Q: What does PBEsol give for VTa4NbC6 in P3m1, trigonal?
A: The density of states within about 0.4 eV of the Fermi level is 0.355 states/eV per atom.

Task: estimate the r2SCAN result for Sc6Te3SeS2 in C2/m, monoclinic.
Answer: density of states within about 0.4 eV of the Fermi level 0.464 states/eV per atom

Q: What does r²SCAN+SOC give for vanadium at the W position in WTi3C4 in I4/mmm, tetragonal (1/4 substitution)?
A: The density of states within about 0.4 eV of the Fermi level is 0.294 states/eV per atom.

Q: What does r2SCAN give for Ba2Zn3In2 in C2/m, monoclinic?
A: The density of states within about 0.4 eV of the Fermi level is 0.671 states/eV per atom.

Task: estimate the PBEsol result for a neutral Cu-on-Pd antisite (site 2 of 4) in Pd9CuIn2 in P4/mmm (24-atom cell).
Answer: density of states within about 0.4 eV of the Fermi level 0.783 states/eV per atom

Q: What does PBEsol give for HfTa4C2N2 in C2/m?
A: The density of states within about 0.4 eV of the Fermi level is 0.392 states/eV per atom and the energy of mixing from HfTa4N4 and HfTa4C4 in the I4/m structure is -1.781 meV/atom.

Q: What does HSE06 give for Sc4Ru3In in P4/mmm, tetragonal?
A: The density of states within about 0.4 eV of the Fermi level is 0.406 states/eV per atom.

Q: What does rVV10 give for the point defect W_{i}⁰ in W2TiMoSe8 in Pmm2, orthorhombic (24-atom supercell) (remark: doubtful: the cells may differ in a second way, such as a distortion that only some of them made, so their differences needn't come from the stated change)?
A: The density of states within about 0.4 eV of the Fermi level is 0.430 states/eV per atom.

Task: estimate the HISS result for a neutral Hf vacancy in Hf2MnCo3 in R-3m (24-atom cell).
Answer: density of states within about 0.4 eV of the Fermi level 0.376 states/eV per atom, spin polarisation near the Fermi level 7.30 %, net spin moment of the cell 25.58 μB and largest spin moment on one atom 3.628 μB

Q: What does PBEsol give for the point defect S_{C} in VMoC in Pca21, orthorhombic (1/8 substitution)?
A: The density of states within about 0.4 eV of the Fermi level is 0.625 states/eV per atom.

Task: estimate the HSE06 result for the point defect V_{Au}⁰ (site 1 of 3) in Sr2Au4AgSn3 in P-4m2, tetragonal (30-atom supercell).
Answer: density of states within about 0.4 eV of the Fermi level 0.341 states/eV per atom

Q: What does BEEF-vdW give for vanadium at the Ti position in TiNi4Cu3 in Fmmm, orthorhombic (1/4 substitution)?
A: The density of states within about 0.4 eV of the Fermi level is 0.668 states/eV per atom.